Calculated properties

Q: What does transition-state theory on ωB97M-V//r²SCAN+rVV10 give for the reaction HfCl4 → HfCl3* + Cl* (opening one of the surface's Si-O bonds) on amorphous SiO2 with 4.1 Si-CH3 per nm² (1.45 nm² cell, gas at 10 Pa) (remark: r2SCAN+rVV10 missed its lab check on sticking probabilities; an unconfirmed saddle; may include the release of crowding strain; one patch of a glass that a learned potential made; the slab may have a lower form; with estimated vibrations)?
A: The log10 of the site-normalized net reaction rate in s⁻¹ at 150 °C, with competing channels neglected is -11.8, the log10 of the site-normalized net reaction rate in s⁻¹ at 250 °C, with competing channels neglected is -9.5, the log10 of the site-normalized net reaction rate in s⁻¹ at 350 °C, with competing channels neglected is -7.9 and the log10 of the site-normalized net reaction rate in s⁻¹ at 450 °C, with competing channels neglected is -6.7.